α-cristobalite SiO2(101) slab terminated by 2.4 Me3SiO and 2.4 OH groups per nm² of surface, O atom (in a molecule with no bond to the surface; bonded to C; accepting an H bond from O) of intact adsorbed CF3COOH, surface coverage 0.61 nm⁻² / PBEsol ΔSCF on r2SCAN+rVV10 geometries (remark: not checked against measurements; one of several forms of this termination; at best metastable, as a reacted form is lower) / O 1s binding energy shift relative to O bonded to C in gas-phase CF3COOH -1.54 eV
Si(001)/SiO2/HfO2 structure with lanthanum incorporated in the gate dielectric, O atom (bonded to 2 Si at 1.64 Å with an angle of 142°; 2.1 Å from the defect's centre; at the Si/SiO2 interface at the channel's lower face) at a Si dangling bond (backed by two Si and one O) with added Cl (charge 0; 0.4 Å into the amorphous SiO2 from the Si/SiO2 interface at the channel's lower face) in a stack / r2SCAN ΔSCF on HSE06 geometries (remark: atoms' shifts narrowly missed their lab check; one small model of the interface) / shift in the oxygen 1s binding energy from its average in the interior of the amorphous SiO2 on the channel's upper face in the structure without the defect -1.16 eV
SiO2 on the (0001) and (000-1) surfaces of 4H-SiC, O atom (bonded to 2 Si at 1.62 to 1.65 Å with an angle of 122°; 2.3 Å from the defect's centre; 3.0 Å into the amorphous SiO2 from the interface at the Si face (0001) of 4H-SiC) at a Si dangling bond (backed by three O) with added Cl (charge 0; 5.0 Å into the amorphous SiO2 from the interface at the Si face (0001) of 4H-SiC) in a stack / PBEsol ΔSCF on HSE06 geometries (remark: atoms' shifts narrowly missed their lab check; one small model of the interface) / XPS binding-energy shift of O 1s from the same atom's defect-free value 0.21 eV / initial-state contribution to the O 1s core-level shift relative to the same atom without the defect 0.23 eV / final-state component of the O 1s CLS vs. the same atom in the defect-free cell -0.02 eV
Si(111)–SiO2 interface, O atom (bonded to 2 Si at 1.63 to 1.66 Å with an angle of 137°; 3.3 Å from the defect's centre; 0.8 Å into the amorphous SiO2 from the interface) at interstitial H (charge 0; spin moment 1 μB; 2.0 Å into the amorphous SiO2 from the interface) in a stack / PBEsol ΔSCF on HSE06 geometries (remark: atoms' shifts narrowly missed their lab check; one small model of the interface; the mean of any spin-split line; a bond of the stack has broken) / O 1s binding energy shift relative to the average inside the defect-free amorphous SiO2 -1.11 eV
hydroxylated (111) surface of bixbyite-type In2O3 with a bridging OH coverage of 3.4 nm⁻², O atom (in C2H5O; bonded to C, and to 2 In of the surface) of the adsorbed product of the step OH* + EtOH → OEt* + H2O, surface coverage 0.56 nm⁻² / HSE06 ΔSCF on r2SCAN+rVV10 geometries (remark: not checked against measurements; the product may have lower forms) / O 1s core-level shift relative to O bonded to H and C in gaseous EtOH -3.82 eV
monoclinic HfO2 (space group P21/c), La on Hf's site next to interstitial Cu, charge +2, atom: O with 1 Cu at 1.80 Å, 2 Hf at 2.18 to 2.25 Å and 1 La at 2.46 Å, 1.8 Å from the defect / PBEsol ΔSCF on r2SCAN geometries (remark: such values missed their lab check; less sure, as charge may have moved towards the hole) / ΔEB(O 1s) relative to the same site in the perfect lattice 0.96 eV / O 1s BE shift referenced to the mean over O sites in the pristine host 0.73 eV
amorphous Al2O3 on the (-201) surface of β-Ga2O3, O atom (bonded to 3 Al at 1.76 to 1.83 Å; 2.9 Å from the defect's centre; 3.3 Å into the amorphous Al2O3 from the interface) at an O vacancy with added H (charge +3; 1.6 Å into the amorphous Al2O3 from the interface) in a stack / HSE06 ΔSCF (remark: atoms' shifts narrowly missed their lab check; one small model of the interface; the glass has partly ordered; includes a wider rearrangement of the stack; atoms move off their sites; the passivant doesn't stay bonded at the defect; includes this model's interface dipole) / shift in O 1s binding energy relative to the average O 1s line in pristine β-Ga2O3 1.12 eV
nitrided SiO2 on Si0.75Ge0.25(110) strained in-plane to match Si, O atom (bonded to 2 Si at 1.61 to 1.68 Å with an angle of 148°; 3.4 Å from the defect's centre; 0.5 Å into the amorphous SiO2 from the interface) at a Si dangling bond (backed by two Si and one Ge) (charge -1; 0.6 Å into the Si0.75Ge0.25 from the interface) in a stack / HSE06 ΔSCF (remark: atoms' shifts narrowly missed their lab check; one small model of the interface) / O 1s binding energy shift relative to the average inside the defect-free amorphous SiO2 -1.25 eV
cubic Y2O3, substitutional germanium impurity at the yttrium site adjacent to a substitutional aluminum impurity at the yttrium site (Ge_Y–Al_Y), charge -1, on the Y site with 6 O at 2.25 to 2.33 Å and the Y site with 6 O at 2.28 Å, atom: O with 1 Al at 1.80 Å and 2 Y at 2.28 to 2.40 Å, 1.8 Å from the defect / PBEsol ΔSCF on r2SCAN geometries (remark: such values missed their lab check) / O 1s BE shift vs. pristine crystal -0.73 eV
beta-Ga2O3 (space group C2/m, monoclinic), substitutional platinum impurity at the gallium site (Pt_Ga), charge -1, on the Ga site with 6 O at 1.94 to 2.07 Å, atom: O with 2 Ga at 1.79 to 1.86 Å, 2.7 Å from the defect / PBEsol ΔSCF on r2SCAN geometries (remark: such values missed their lab check) / ΔEB(O 1s) relative to the same site in the perfect lattice -1.64 eV / O 1s BE shift referenced to the mean over O sites in the pristine host -1.86 eV
A-La2O3, substitutional fluorine impurity at the oxygen site adjacent to a substitutional aluminum impurity at the lanthanum site (F_O–Al_La), charge +1, on the O site with 6 La at 2.73 Å, atom: O with 1 Al at 1.80 Å and 3 La at 2.53 to 2.69 Å, 1.8 Å from the defect / HSE06 ΔSCF on r2SCAN geometries (remark: such values missed their lab check) / ΔEB(O 1s) relative to the same site in the perfect lattice 0.52 eV / O 1s BE shift referenced to the mean over O sites in the pristine host 0.65 eV
amorphous oxide with a metal composition of In:Ga:Zn = 2:1:3, O atom (neighbours Zn at 1.93 Å (which has 4 O), Zn at 2.01 Å (3 O), Ga at 2.02 Å (4 O), Zn at 2.02 Å (4 O); 2.64 Å from the defect) at an O vacancy (charge 0; the missing O was bonded to 2 In, 1 Ga and 1 Zn; nearest metals In at 1.7 Å, Zn at 1.9 Å, Ga at 2.1 Å, In at 2.7 Å and Zn at 3.7 Å) / r2SCAN ΔSCF (remark: not checked against measurements; a learned potential made the glass) / O 1s BE shift vs. mean O BE of the defect-free film 0.03 eV
amorphous Al2O3 film with Mo(110) top and bottom electrodes and 6.2 × 10¹⁴ cm⁻² of extra oxygen, O atom (bonded to 1 Al at 1.76 Å and 2 Mo at 2.06 to 2.10 Å; 3.6 Å from the defect's centre; 1.9 Å into the amorphous Al2O3 from the electrode's outer plane) at interstitial C (in the electrode's outer plane) in a stack / PBEsol ΔSCF on r2SCAN geometries (remark: atoms' shifts narrowly missed their lab check; one small model of the interface; the stack has a lower, rebuilt form; includes a wider rearrangement of the stack; the shift's zero is unsure by a few tenths of an eV) / O 1s CLS vs. the mean BE 3–5.5 Å from the metal in defect-free a-Al2O3 -1.48 eV / initial-state contribution to the O 1s core-level shift relative to the average line 3 to 5.5 Å from the metal in defect-free amorphous Al2O3 -0.11 eV / final-state relaxation contribution to the O 1s BE shift relative to the average for atoms 3 to 5.5 Å from the metal in pristine amorphous Al2O3 -1.37 eV
amorphous Ga-Zn-O with Ga:Zn = 1:5, O atom (neighbours Zn at 1.80 Å (which has 3 O), Ga at 1.91 Å (4 O), Zn at 2.08 Å (4 O); 2.21 Å from the defect) at an O vacancy (charge +2; the missing O was bonded to 1 Ga and 3 Zn; nearest metals Ga at 2.0 Å, Zn at 2.1 Å, Zn at 2.6 Å, Zn at 2.7 Å and Ga at 3.2 Å) / LAK ΔSCF on r2SCAN geometries (remark: not checked against measurements; a learned potential made the glass; without the cell's charged background, about 0.2 eV higher per unit of positive charge) / O 1s BE shift vs. mean O BE of the defect-free film 0.91 eV
amorphous In-Zn-O with In:Zn = 1:1, O atom (neighbours Zn at 1.93 Å (which has 4 O), In at 2.16 Å (6 O), In at 2.21 Å (5 O), In at 2.23 Å (5 O); 2.73 Å from the defect) at an O vacancy holding one H (charge +1; as H on metal; the missing O was bonded to 2 In and 2 Zn; nearest metals Zn at 1.9 Å, In at 2.1 Å, Zn at 2.6 Å, In at 3.0 Å and In at 3.6 Å) / r2SCAN ΔSCF (remark: not checked against measurements; a learned potential made the glass; without the cell's charged background, about 0.2 eV higher per unit of positive charge) / O 1s BE shift vs. mean O BE of the defect-free film 0.38 eV
amorphous oxide with a metal composition of In:Ga:Zn = 3:1:1, O atom (neighbours In at 2.03 Å (which has 6 O), In at 2.05 Å (6 O), In at 2.10 Å (6 O)), pristine structure from quench run 8 / r2SCAN ΔSCF (remark: not checked against measurements; a learned potential made the glass) / O 1s BE shift vs. mean O BE of the defect-free film -0.60 eV
amorphous InGaZnO4 with 6.9 OH per nm², O atom (in C4H13N2OZr; bonded to H and Zr; accepting an H bond from O) of the adsorbed product of the step O-Zr(NMe2)3* + H2O → O-Zr(NMe2)2(OH)* + HNMe2 (earlier: Zr(NMe2)4 binds at O-H and loses NMe2 as HNMe2), coverage 0.86 per nm² / HSE06 ΔSCF on r2SCAN+rVV10 geometries (remark: not checked against measurements; one small patch, and a learned potential made the glass; the surface is metastable, as it has a lower form; the product may have lower forms) / XPS chemical shift of O 1s vs. O bonded to 2 H in H2O(g) -3.87 eV
amorphous In-Ga-O with In:Ga = 1:2, O atom (neighbours Ga at 1.90 Å (which has 4 O), Ga at 1.95 Å (4 O), Ga at 2.16 Å (5 O), In at 2.29 Å (6 O); 2.85 Å from the defect) at an O vacancy holding one H (charge -1; as H on metal; the missing O was bonded to 1 In and 2 Ga; nearest metals Ga at 1.5 Å, In at 1.6 Å, Ga at 2.3 Å, Ga at 3.3 Å and In at 3.4 Å) / HSE06 ΔSCF on r2SCAN geometries (remark: not checked against measurements; a learned potential made the glass; metals trap two of the electrons, and in HSE06 such forms are almost never as stable as charge +1; without the cell's charged background, about 0.2 eV higher per unit of positive charge) / O 1s BE shift vs. mean O BE of the defect-free film 0.43 eV
amorphous In-Ga-O with In:Ga = 1:1, O atom (of those within 4 Å) whose 1s level changes most at an O vacancy (charge 0) / r2SCAN ΔSCF (remark: not checked against measurements; a learned potential made the glass; some sites may ionize in a larger cell; some sites aren't minima in HSE06; some sites include a lasting rearrangement of the glass) / O 1s core-level shift (CLS) averaged over 32 sites and referenced to the mean O binding energy in the defect-free film -0.05 eV / Eb(O 1s, lowest of 32 sites) − Eb(O 1s, defect-free film mean) -0.88 eV / O 1s binding energy minus its mean over O atoms in the defect-free film, highest of 32 sites 1.20 eV / 1σ width of the O 1s core-level shift (CLS) distribution for 32 sites 0.50 eV / mean O 1s binding energy of the 5 sites bound to 3 Ga minus that of all O atoms in the defect-free film 0.86 eV / mean core-level binding-energy shift ΔEB of O 1s (11 sites bonded to 2 In and 1 Ga, zero at the O average of the defect-free film) -0.30 eV
amorphous HfO2 on amorphous Al2O3, O atom (bonded to 4 Hf at 2.00 to 2.37 Å; 2.2 Å from the defect's centre; 2.2 Å into the amorphous HfO2 from the interface) at an O vacancy (charge 0; 0.5 Å into the amorphous HfO2 from the interface) in a stack / PBEsol ΔSCF on HSE06 geometries (remark: atoms' shifts narrowly missed their lab check; one small model of the interface) / XPS binding-energy shift of O 1s from the same atom's defect-free value 0.40 eV / initial-state contribution to the O 1s core-level shift relative to the same atom without the defect 0.40 eV / final-state component of the O 1s CLS vs. the same atom in the defect-free cell 0.00 eV
clean (110) surface of InP, O atom (in O3Ru; bonded to Ru, and to P and In of the surface) of reacted RuO4 (split into O3Ru (on In and P) and O (on In and P)), surface coverage 0.68 nm⁻² / r2SCAN ΔSCF on r2SCAN+rVV10 geometries (remark: not checked against measurements; other products may be lower) / O 1s binding energy shift relative to O bonded to Ru in gas-phase RuO4 -2.74 eV / initial-state contribution to the oxygen 1s chemical shift from oxygen bonded to ruthenium in RuO4 vapour -1.12 eV / final-state effect on the O 1s core-electron binding energy shift from O bonded to Ru in gaseous RuO4 -1.62 eV
wurtzite ZnO(10-10) fluorinated to 11.9 F/nm², O atom (bonded to Ru; one of 3 alike) of intact adsorbed RuO4, surface coverage 0.75 nm⁻² / HSE06 ΔSCF on r2SCAN+rVV10 geometries (remark: not checked against measurements; the surface is metastable, as it has a lower form; less sure, as electrons probably drifted into a level that the hole pulls down) / O 1s binding energy shift relative to O bonded to Ru in gas-phase RuO4 -0.80 eV
bilayer of a-Al2O3 on top of a-InGaZn4O7, O atom (bonded to 3 Al at 1.73 to 1.86 Å; 2.7 Å from the defect's centre; 4.4 Å into the amorphous Al2O3 from the interface) at an O vacancy with added H (charge +3; 2.6 Å into the amorphous Al2O3 from the interface) in a stack / r2SCAN ΔSCF on HSE06 geometries (remark: atoms' shifts narrowly missed their lab check; one small model of the interface; includes a wider rearrangement of the stack; atoms move off their sites; the passivant doesn't stay bonded at the defect) / XPS binding-energy shift of O 1s from the same atom's defect-free value 1.53 eV
orthorhombic Hf0.5Zr0.5O2 sandwiched between W(001) electrodes with 6.0 additional O atoms/nm², added O atom (bonded to 2 Zr at 2.04 to 2.06 Å and 1 W at 2.07 Å; 1.9 Å into the orthorhombic Hf0.5Zr0.5O2 from the electrode's outer plane that the polarization points towards) at interstitial O (1.9 Å into the orthorhombic Hf0.5Zr0.5O2 from the electrode's outer plane that the polarization points towards) in a stack / PBEsol ΔSCF on r2SCAN geometries (remark: atoms' shifts narrowly missed their lab check; one small model of the interface; the stack has a lower, rebuilt form; includes a wider rearrangement of the stack; the shift's zero is unsure by a few tenths of an eV) / O 1s core-level shift vs. the average line 3–5.5 Å from the metal in pristine orthorhombic Hf0.5Zr0.5O2 -0.49 eV / initial-state part of the O 1s shift (relative to the mean line 3 to 5.5 Å from the metal in the orthorhombic Hf0.5Zr0.5O2 without the defect) -0.06 eV / final-state (screening) part of the O 1s shift (relative to the mean line 3 to 5.5 Å from the metal in the orthorhombic Hf0.5Zr0.5O2 without the defect) -0.43 eV
OH-terminated anatase TiO2(001) (4.7 terminal OH nm⁻²), O atom (in C2H7O3Ti; bonded to H and Ti; accepting an H bond from O, donating an H bond to O) of the adsorbed product of the step O-Ti(OMe)3* + H2O → O-Ti(OH)(OMe)2* + MeOH (earlier: Ti(OMe)4 monomer binds at O-H and loses OMe as MeOH), surface coverage 0.78 nm⁻² / HSE06 ΔSCF on r2SCAN+rVV10 geometries (remark: not checked against measurements; the real surface's full reconstruction is left out; the product may have lower forms) / XPS chemical shift of O 1s vs. O bonded to 2 H in H2O(g) -3.14 eV
bilayer of a-HfO2 on top of a-In2O3, O atom (bonded to 3 Hf at 2.15 to 2.60 Å and 1 In at 2.18 Å; 2.3 Å from the defect's centre; 0.4 Å into the amorphous HfO2 from the interface) at an O vacancy (charge +2; at the interface) in a stack / HSE06 ΔSCF (remark: atoms' shifts narrowly missed their lab check; one small model of the interface; includes a wider rearrangement of the stack; includes this model's interface dipole) / O 1s binding energy shift relative to the average inside the defect-free amorphous In2O3 0.39 eV
monoclinic HfO2(001) on amorphous SiO2, O atom (bonded to 2 Si at 1.67 to 1.71 Å and 1 Hf at 2.79 Å; 5.0 Å from the defect's centre; 1.1 Å into the amorphous SiO2 from the interface) at an O vacancy (charge +2; 2.5 Å into the monoclinic HfO2 from the interface) in a stack / r2SCAN ΔSCF on HSE06 geometries (remark: atoms' shifts narrowly missed their lab check; one small model of the interface; includes this model's interface dipole) / O 1s core-level shift relative to the mean binding energy inside the defect-free monoclinic HfO2 2.24 eV
amorphous In-Ga oxide (In:Ga = 1:5), O atom (neighbours Ga at 1.88 Å (which has 5 O), Ga at 1.91 Å (4 O), Ga at 2.00 Å (4 O); 2.5 Å from the defect) at interstitial H (charge -1; as H on metal; nearest metals Ga at 1.6 Å, Ga at 2.3 Å, Ga at 2.4 Å, Ga at 2.8 Å and Ga at 3.0 Å) / r2SCAN ΔSCF (remark: not checked against measurements; a learned potential made the glass; usually not the lowest form at this charge; without the cell's charged background, about 0.2 eV higher per unit of positive charge) / O 1s BE shift vs. mean O BE of the defect-free film -0.49 eV
amorphous oxide with a metal composition of In:Ga:Zn = 4:1:1, random atom, free of defects / HSE06 ΔSCF on r2SCAN geometries (remark: not checked against measurements; a learned potential made the glass) / mean core-level binding-energy shift ΔEB of O 1s (3 sites bonded to 2 In and 2 Zn, zero at the O average of the defect-free film) 0.07 eV / mean O 1s binding energy of the 6 sites bound to 3 In minus that of all O atoms in the defect-free film -0.39 eV / mean core-level binding-energy shift ΔEB of O 1s (4 sites bonded to 3 In and 1 Ga, zero at the O average of the defect-free film) 0.39 eV / mean core-level binding-energy shift ΔEB of O 1s (12 sites bonded to 3 In and 1 Zn, zero at the O average of the defect-free film) -0.12 eV / mean O 1s binding energy of the 8 sites bound to 4 In minus that of all O atoms in the defect-free film -0.09 eV / ΔEB(O 1s) relative to the O average in the defect-free film (mean of the 3 sites coordinated to 1 In, 1 Ga and 1 Zn) 0.39 eV
amorphous In-Zn oxide (In:Zn = 1:2), O atom (neighbours Zn at 1.93 Å (which has 4 O), In at 2.06 Å (5 O), In at 2.14 Å (6 O); 3.21 Å from the defect) at an O vacancy holding one H (charge +1; as H on metal; the missing O was bonded to 3 Zn; nearest metals Zn at 1.7 Å, Zn at 1.8 Å, Zn at 2.7 Å, Zn at 2.9 Å and Zn at 3.2 Å) / r2SCAN ΔSCF (remark: not checked against measurements; a learned potential made the glass; without the cell's charged background, about 0.2 eV higher per unit of positive charge) / O 1s BE shift vs. mean O BE of the defect-free film -0.88 eV
monoclinic ZrO2 (space group P21/c, monoclinic), substitutional tantalum impurity at the zirconium site adjacent to a substitutional magnesium impurity at the zirconium site (Ta_Zr–Mg_Zr), charge -1, atom: O with 1 Ta at 1.99 Å, 1 Zr at 2.06 Å and 1 Mg at 2.12 Å, 2.0 Å from the defect / PBEsol ΔSCF on r2SCAN geometries (remark: such values missed their lab check) / ΔEB(O 1s) relative to the same site in the perfect lattice -0.27 eV / O 1s BE shift referenced to the mean over O sites in the pristine host -0.49 eV
a-Ta2O5 functionalized with OH at 4.7 groups/nm², O atom (in C4H14N2OZr; bonded to H and Zr; accepting an H bond from O, donating an H bond to O) of the adsorbed product of the step O-Zr(NMe2)3* + H2O → O-Zr(NMe2)2(OH)* + HNMe2 (earlier: Zr(NMe2)4 binds at O-H and loses NMe2 as HNMe2), surface coverage 0.79 nm⁻² / PBEsol ΔSCF on r2SCAN+rVV10 geometries (remark: not checked against measurements; one small patch, and a learned potential made the glass; the surface is metastable, as it has a lower form; one NMe2 had taken a further hydrogen beforehand, which the equation doesn't show; the product may have lower forms) / XPS chemical shift of O 1s vs. O bonded to 2 H in H2O(g) -3.86 eV